Simulation summary

Zn9Ga4Te11 (Cm); r²SCAN; bulk modulus K 47 GPa
Pb2Ni3O8 (C2/m); r2SCAN+U; mean atomic volume 12.6 Å³ per atom
4H-SiC (P6₃mc, #186); r2SCAN+rVV10 with the gap of HSE06, with independent particles; max. principal optical refractive index extrapolated to zero photon energy 2.53; WDD single-effective-oscillator energy Eo 8.3 eV
Al2 Mg1 N4 Si1 (I4̄2m, #121); r²SCAN; computed Eg 3.80 eV